DFT results

1. near-interface N vacancy in SiO2/Si3N4, a-Si3N4 side of interface 1, d = 0.7 Å: r2SCAN meta-GGA (remark: one site in one model; shallow levels aren't counted; the defect moves or rebonds away from this site) q(EF = E_VBM), a-Si3N4 1 e, q(EF = E_CBM), a-Si3N4 -1 e